Calculated properties

wolframite NiWO4 | BLYP | high-frequency dielectric constant: 7.96
barite-type SrSO4 | DFT-PBE | high-frequency dielectric constant: 2.76
rock-salt RbI, on the r2SCAN+rVV10 structure | r²SCAN+rVV10 with independent particles and HSE06's gap | high-frequency dielectric constant: 2.88 [expt.: electronic permittivity 2.6 (NaCl type, infrared reflectivity oscillator fit)]
zinc-blende AlP | HSE06+D3 | high-frequency dielectric constant: 7.20 [expt.: electronic permittivity 7.5 (sphalerite, derived from refractive index measurements)]
NaClO3 (P213) | r²SCAN+D3 | high-frequency dielectric constant: 2.35 [expt.: electronic permittivity 2.26 (square of refractive index, labelled sodium D line)]
chalcopyrite ZnGeP2 (I-42d), on the r2SCAN structure | DFT-PBEsol (remark: on the structure from r²SCAN) | high-frequency dielectric constant: 12.3 [expt.: electronic permittivity 10.07 (chalcopyrite)]
chalcopyrite AgGaS2 (I-42d), on the r2SCAN structure | r²SCAN with independent particles and r²SCAN's gap | high-frequency dielectric constant: 6.49 [expt.: electronic permittivity 5.7 (chalcopyrite)]
Ba2ZnWO6 (Fm-3m) | RPBE | high-frequency dielectric constant: 4.86